Calculations on H_i in BN [No. 216] (q = -1) with GGA-PBEsol yield a shortest H–B interatomic distance of 1.24 angstrom, a k_stretch(H–B) for the nearest B of 7.6 eV/Å², a hydrogen–boron separation for the 2nd through 4th closest neighboring boron atoms of 1.56 angstrom, a radial force constant kr between H and each of the 2nd to 4th closest neighbouring B atoms of -0.7 eV/Å², a radial distance R of the 3 nearest N atoms from H of 1.86 angstrom and a force constant k of the H–N stretch (3 nearest N atoms) of 7.4 eV/Å².

With r²SCAN, we obtain for an H atom (neighbours Zn at 1.72 Å (which has 3 O), Zn at 1.81 Å (4 O); nearest O at 2.46 and 2.49 Å; H at 2.21 Å) with the most spin in its sphere at an O vacancy holding two H (charge +1; as two H on metals; the missing O was bonded to 1 Ga and 3 Zn; nearest metals Zn at 1.8 Å, Zn at 1.9 Å, Zn at 2.6 Å, Ga at 3.1 Å and In at 3.4 Å) in amorphous InGaZnO4 (remark: a learned potential made the glass; the structure isn't a minimum in HSE06; this form is never the stable one in HSE06) an isotropic hyperfine constant A_iso of ¹H of 717 MHz, a principal value of A(¹H) with the smallest magnitude of 716 MHz, a principal hyperfine parameter Aii of ¹H (second largest in magnitude) of 718 MHz and a principal value of A(¹H) with the largest magnitude of 718 MHz.

With r²SCAN+rVV10, we obtain for the etch step Cl2(g) → 2 Cl (each on 3 W) (Cl2 breaking its Cl-Cl bond) on bare WC(0001), ending in W (in-plane supercell area: 0.88 nm2) a ZPE correction to the reaction energy (separated reactants → product) of 0.04 eV.

With transition-state theory on rev-vdW-DF2//r²SCAN+rVV10, we obtain for the reaction Ru(EtCp)2 → C14H17Ru* + H* (by C-H scission, on the surface's metal atoms; Ru(EtCp)2 = bis(ethylcyclopentadienyl)ruthenium) at a full inhibitor layer of butylphosphonic acid (bound by BuPO3H2 → PC4H10O3* + ½ H2; 5.6 per nm²) on bare (100) face of TiN (1.78 nm² slab cell, gas phase at 10 Pa) (remark: not checked against measurements; a surface atom is drawn up, over an unknown barrier; from a constrained structure, not a true saddle; its electronic state is in doubt; the final products' energy is unknown; with estimated vibrations) a log10 of the net turnover frequency in s⁻¹ at 150 °C, neglecting competing reactions of -115.7, a log10 of the net turnover frequency in s⁻¹ at 250 °C, neglecting competing reactions of -93.8 and a log10 of the net turnover frequency in s⁻¹ at 350 °C, neglecting competing reactions of -78.8.

With r²SCAN+rVV10 + harmonic transition-state theory on rescaled rev-vdW-DF2 geometries and vibrations, we obtain for carbon outdiffusion at the iridium (111) surface (1.7 C atoms/nm², from the most stable subsurface site within 2.15 Å of the surface to the most stable surface site) a rate constant at 200 °C expressed as log₁₀(k/s⁻¹) of 9.6, a rate constant at 300 °C expressed as log₁₀(k/s⁻¹) of 10.1 and a rate constant at 400 °C expressed as log₁₀(k/s⁻¹) of 10.6.

Calculations on the reaction HCN* → CN* + H* on Si-terminated ZrSi2(021) (axes c < a < b) with RPBE//rev-vdW-DF2 (remark: the surface itself rearranges) yield a forward barrier Ea,fwd, referenced to the adsorbed reactant of 1.26 eV and an apparent activation energy relative to the gas-phase reactant of 0.31 eV.

Calculations on the gas-phase reaction Al(CH3CH(CH3)O)(CH3)2 + Si(OH)2(OSiH3)2 → Al(OSi(OH)(OSiH3)2)(CH3CH(CH3)O)(CH3) + CH4 (second reactant: a molecular model of a geminal silanol; surface modeled: silica) with transition-state theory with Eckart tunneling on PW6B95-D3(BJ)//ωB97X-D3(BJ) (remark: not checked against measurements; overstated, as the saddle lies below the reactants) yield a base-10 logarithm of the limiting high-pressure rate constant k∞ in cm³ molecule⁻¹ s⁻¹ at 100 °C of -12.7, a base-10 logarithm of the limiting high-pressure rate constant k∞ in cm³ molecule⁻¹ s⁻¹ at 200 °C of -13.9, a base-10 logarithm of the limiting high-pressure rate constant k∞ in cm³ molecule⁻¹ s⁻¹ at 300 °C of -14.7 and a base-10 logarithm of the limiting high-pressure rate constant k∞ in cm³ molecule⁻¹ s⁻¹ at 400 °C of -15.1.

With HSE06 on r²SCAN geometries, we obtain for hexagonal SiC (4H, P6₃mc) with 1.3×10²¹ P atoms/cm³ occupying 2.78% of the C positions (neutral dopants periodically arranged on hexagonal sites (4 Si neighbors, symmetry 3m), undoped lattice constants from r2SCAN, SOC omitted) (remark: this method missed its lab check; another form is close in energy, and other methods may prefer it) a computed carrier-induced bandgap shift at matched electron density (undoped host, uniform neutralising background) of -0.046 eV, an electron optical mass in the jellium-doped pure host at equal carrier density of 0.427 m_0 and an unscreened Drude plasma energy with the dopants replaced by jellium at the same free-electron density of 2.08 eV.

Calculations on an O atom (neighbours Ga at 1.85 Å (which has 4 O), Ga at 1.88 Å (5 O), In at 2.18 Å (5 O); 2.32 Å from the defect) at interstitial H (charge 0; as H on metal; nearest metals In at 2.2 Å, Ga at 2.7 Å, Ga at 2.9 Å, Zn at 3.0 Å and Zn at 3.0 Å) in amorphous InGaZnO_x (In/Ga/Zn molar ratio 1/3/2) with LAK on r²SCAN geometries (remark: a learned potential made the glass; this form is never the stable one in HSE06) yield a one-third of the trace of the ¹⁷O hyperfine tensor of -33.0 MHz, a principal value of A(¹⁷O) with the smallest magnitude of -17.9 MHz, a principal value of A(¹⁷O) with the second-largest magnitude of -18.5 MHz and a principal ¹⁷O hyperfine coupling constant of largest magnitude of -62.6 MHz.

With r²SCAN+rVV10//rev-vdW-DF2, we obtain for the HI adsorbate on an ε-TaN(10-11) slab with N termination (remark: the same calculation in rev-vdW-DF2 missed its lab check on binding energies; some starts fell apart, so it may be short-lived) a harmonic-oscillator adsorption free energy at 10 Pa, 200 °C of -0.14 eV, a harmonic-oscillator adsorption free energy at 10 Pa, 300 °C of 0.09 eV and a harmonic-oscillator adsorption free energy at 10 Pa, 400 °C of 0.31 eV.

With r²SCAN-D4/SMD//B3LYP-D4, we obtain for the Si-N acid hydrolysis step in wet etching of H-rich nitride or polysilazane by aqueous H3O⁺ (cluster model SiH2(NH2)-NHSiH3) (3 added explicit waters, c(etchant) = 1 mol/L, along the associative path) (remark: this method missed its lab check; probably overstates the barrier, as another protonated group would leave first; rough, as its top isn't a saddle; ωB97M-V's Si-N barriers are far below those from measured etch rates) a Gibbs free energy of activation ΔG‡ at 25 °C for the greatest climb from the reactants or any previously reached minimum of 25.7 kJ/mol and a log10 of the reaction rate per bond in 1/s from the Eyring equation at 25 °C with 1 M etchant of 8.3.

Calculations on tetragonal (P42/nmc) Hf0.5Zr0.5O2 with La on 6.25% of the cation sites, Si on 3.12% of the cation sites and compensating vacancies on 1.56% of the O sites (stress-free, one quasi-random Zr15Hf14La2SiO63 cell) with GGA-PBEsol (remark: not checked against measurements; the tetragonal cell is distorted, and is tetragonal only on average) yield an orientationally averaged ε∞ of 5.27.